Simulation summary

With r2SCAN on HSE06 geometries, we obtain for the Li-Ag pair (Li_Zn–Ag_Zn) in ZnO (zinc oxide) (charge 0, spin 1, about Cs symmetry, nucleus: Zn with 4 O at 1.96 to 1.98 Å, 3.28 Å from the atom with the most spin, mean of 2 alike) a quadrupole coupling eQVzz/h of ⁶⁷Zn of 4.69 MHz and a net spin on the atom (in its Voronoi cell) of 0.010 electrons.